DFT results

formula	symmetry	system	theory	mean nearest-neighbor separation [Å]	film thickness (nucleus to nucleus) [Å]	shortest interatomic distance d_min [Å]
WCrB	Immm, No. 71	(100) surface plane, t_film = 4.6 Å	DFT-r2SCAN	2.084	3.034	1.818
Sc4GaGeC2	P-6m2, No. 187	(11-20) surface plane, t_film = 6.5 Å	DFT-r2SCAN	2.254	4.809	2.118
Pt7Ni2	P-31m, No. 162	(11-20) surface plane, t_film = 7.1 Å	DFT-r2SCAN	2.610	6.046	2.584
FeBi2	I4/mcm, No. 140	(101) surface plane, t_film = 10.9 Å	DFT-PBEsol	2.650	9.226	2.423